DFT results

At the r²SCAN level, CrFe5Al2 [No. 139] (uniaxial [001] strain of +1.2%) (remark: doubtful: it relaxed to a cell whose proportions differ from the given one's by over 8%) shows a volume per atom of 12 Å³ per atom.
At the rVV10 level, Freon 13 [No. 36] (at 4.5 gigapascals) shows a volume per atom of 13 Å³ per atom.
At the r²SCAN level, BeMn3Te4 [P-4m2] (+0.75% uniaxial strain along [110]) shows a volume per atom of 29 Å³ per atom.
According to HSE06, BaRhIrSn2 [I-4m2] (-1.2% biaxial strain in the (100) plane) has a volume per atom of 24 Å³ per atom.
According to MACE-MPA-0 (machine-learned potential), HfAuGa [P-62m] has a volume per atom of 18 Å³ per atom.
At the MACE-MPA-0 (machine-learned potential) level, PtCo2Ge4 [No. 166] shows a volume per atom of 15 Å³ per atom.
At the MACE-MPA-0 (machine-learned potential) level, V2W5 [No. 12] shows a volume per atom of 15 Å³ per atom.
According to r²SCAN+D4, C6H5BrN2 [No. 2] has a volume per atom of 12 Å³ per atom.
At the PET-MAD-S 1.6 (machine-learned potential) level, Y3PdIn5 [P-62m] shows a volume per atom of 24 Å³ per atom.
At the PET-OMat-S (machine-learned potential) level, Ti4Mo [No. 87] shows a volume per atom of 17 Å³ per atom.
At the PBEsol level, In3Al2P3As2 [R3m] shows a volume per atom of 24 Å³ per atom.
According to SevenNet-0 (machine-learned potential), Li2Tl2SiS6 [No. 9] has a volume per atom of 24 Å³ per atom.
At the PBEsol+D3 level, MgSnCl6 [No. 148] shows a volume per atom of 23 Å³ per atom.
According to PBEsol, Ni3Sb2 [Ibam] (+2% biaxial strain in the (001) plane) has a volume per atom of 16 Å³ per atom.
At the PET-MAD-S 1.6 (machine-learned potential) level, RhPS [No. 31] shows a volume per atom of 16 Å³ per atom.
According to HSE06, LiAl2 [No. 225] has a volume per atom of 17 Å³ per atom.
At the r²SCAN level, CuSiP2 [No. 122] shows a volume per atom of 18 Å³ per atom.
According to PET-OMat-S (machine-learned potential), Hf3Ti3Ni4Zn2 [No. 107] (I4mm-type order, 44% pairs of dissimilar atoms) has a volume per atom of 15 Å³ per atom.
At the PET-MAD-S 1.6+D3(BJ) (machine-learned potential) level, Mg2Cd3Se3Te2 [No. 160] (under biaxial strain of -4.5% in the (10-10) plane) shows a volume per atom of 29 Å³ per atom.
At the PBEsol level, NaO2Br [C2/c] shows a volume per atom of 15 Å³ per atom.
According to LDA, Ce4Pt3Au [No. 25] has a volume per atom of 23 Å³ per atom.
According to MACE-MPA-0 (machine-learned potential), Ba2CuFeO3S [No. 129] has a volume per atom of 17 Å³ per atom.
At the HSE12+SOC level, Sc5PdAl4 [No. 123] shows a volume per atom of 19 Å³ per atom.
At the PBEsol level, TiFe2Cd [P4/mmm] (remark: doubtful) shows a volume per atom of 14 Å³ per atom.